DFT results

Q: What does optPBE-vdW give for TeSe2 (space group R-3m) (+1.5% uniaxial strain along [1-100], other dimensions held) (remark: doubtful: the gap is so narrow that the bands may be crossed or inverted)?
A: The theoretical Eg (direct) is 0.093 eV.

Task: estimate the EV93 result for Rb2ZnI3Cl (space group Immm).
Answer: theoretical Eg (direct) 2.175 eV

Task: estimate the HSE06 hybrid DFT result for Mg2Cd3S5 (space group Imm2) (+2% biaxial strain in the (100) plane, other dimensions held).
Answer: theoretical Eg (direct) 2.602 eV

Task: estimate the HSE06 hybrid DFT result for Cs2SiS3 (space group C2/m).
Answer: theoretical Eg (direct) 4.074 eV

Q: What does OFR2 give for In4AlP4Sb (space group Imm2) ([010] axis strained by +1.5%, remaining dimensions unchanged)?
A: The theoretical Eg (direct) is 0.361 eV.

Q: What does HSE06 hybrid DFT give for Ca5TeSe4 (space group Immm)?
A: The theoretical Eg (direct) is 2.783 eV.

When BaTiO3 (tetragonal, P4mm) is measured, the smallest direct gap is 3.05 eV (single crystal, 298 K, from k^2 extrapolation, optical absorption edge).
Task: estimate the RS-DDH result for orthorhombic perovskite barium titanate.
Answer: theoretical Eg (direct) 4.442 eV

Q: What does HSE06 hybrid DFT give for CaBi2O6 (space group P-31m) (biaxially strained by -1% in the (0001) plane)?
A: The theoretical Eg (direct) is 3.291 eV, the strain-induced change in total energy is 2.400 meV atom⁻¹ and the average in-plane stress (tensile positive) is -2.634 GPa.

Q: What does HISS give for InAlO2 (space group Cm)?
A: The theoretical Eg (direct) is 1.259 eV.

Q: What does GW (G0W0 from r2SCAN) give for KSnFI2 (space group P21/m) (biaxially strained by -3% in the (001) plane)?
A: The theoretical Eg (direct) is 4.197 eV.

Task: estimate the rev-vdW-DF2 result for In2S2Se (space group Immm).
Answer: theoretical Eg (direct) 0.305 eV

Task: estimate the GGA-PBEsol result for Cs5H3F2 (space group C2/m).
Answer: theoretical Eg (direct) 2.745 eV

Q: What does B3PW91 give for Cd4S3Te (space group P3m1)?
A: The theoretical Eg (direct) is 1.063 eV.

Task: estimate the GGA-PBEsol result for MgTl2SiSe4 (space group I-42m).
Answer: theoretical Eg (direct) 0.478 eV

Q: What does MS-B86bl give for LiKHgTe (space group F-43m)?
A: The theoretical Eg (direct) is 1.528 eV.

Task: estimate the r2SCAN+D3(BJ) result for Ag2LaYSe4 (space group P2/m).
Answer: theoretical Eg (direct) 2.199 eV

Q: What does rSCAN give for RbLiS (space group P4/nmm)?
A: The theoretical Eg (direct) is 3.325 eV.

Task: estimate the DD-RSH-CAM result for molybdenum dinitride (MoN2) (space group P-6m2) (8 GPa).
Answer: theoretical Eg (direct) 1.680 eV

Task: estimate the DFT-LDA result for ScInAl2N4 (space group P-4m2) (biaxially strained by -2.4% in the (100) plane).
Answer: theoretical Eg (direct) 1.975 eV

Task: estimate the r2SCAN meta-GGA result for Rb4TlF5 (space group I4).
Answer: theoretical Eg (direct) 5.150 eV

Q: What does HSE06 hybrid DFT give for CaMg2PAs (space group P3m1)?
A: The theoretical Eg (direct) is 2.814 eV.

Task: estimate the r2SCAN+D3(BJ) result for CdHgZn2S4 (space group I-4).
Answer: theoretical Eg (direct) 1.474 eV

Task: estimate the RS-DDH result for LT-TiPtGe (biaxially strained by +1.6% in the (001) plane).
Answer: theoretical Eg (direct) 2.040 eV

Q: What does HSE06 hybrid DFT give for Si4GeSn3 (space group Pmm2) (1 GPa)?
A: The theoretical Eg (direct) is 0.505 eV.

Q: What does HSE06 hybrid DFT give for Cd2HgZnS4 (space group R3m) (+1% uniaxial strain along [1-100])?
A: The theoretical Eg (direct) is 1.548 eV, the strain-induced change in total energy is 0.427 meV atom⁻¹ and the uniaxial tensile stress (negative in compression) is 0.572 GPa.

Task: estimate the HSE06 hybrid DFT result for HgGeF6 (space group R-3m) (keeping the HgHfF6 lattice).
Answer: theoretical Eg (direct) 4.188 eV

Task: estimate the HSE06 hybrid DFT result for Ba2LaTaO6 (space group C2/m).
Answer: theoretical Eg (direct) 5.232 eV

Q: What does SCAN0 give for CaGeP2 (space group I-42d)?
A: The theoretical Eg (direct) is 3.114 eV.

Q: What does HSE06 hybrid DFT give for Si2GeSn (space group Fmm2) (at 2 GPa)?
A: The theoretical Eg (direct) is 0.726 eV.

Q: What does HISS give for CN (space group Pnnm) (biaxially strained by -1.5% in the (010) plane)?
A: The theoretical Eg (direct) is 7.437 eV, the strain-induced change in total energy is 9.761 meV atom⁻¹ and the average in-plane stress (tensile positive) is -17.88 GPa.

Q: What does GW (G0W0 from r2SCAN) give for NaBiHf2O6 (space group Imm2) (+2% strain applied along the [001] axis)?
A: The theoretical Eg (direct) is 4.907 eV.

Task: estimate the vdW-DF2 result for Mg3ZnO4 (space group Pmmm) ([010] axis strained by -3%, remaining dimensions unchanged).
Answer: theoretical Eg (direct) 4.149 eV